Simulation summary

Compound & Space group & Case & Functional & Result \\
\hline
AsGa₂P & Pmn2₁ & +0.8% uniaxial deformation along [010] & DFT-PBEsol & maximum distance from Ga to its first-shell neighbors 2.455 Å; average Poisson strain -0.184 % \\
Ba₃NP & Pm3̄m & - & MACE-MPA-0 (machine-learned potential) & longitudinal sound velocity vl (polycrystalline) 3.639 km/s; shear sound speed (polycrystalline) 2.049 km/s; θD from elastic constants 215.5 K \\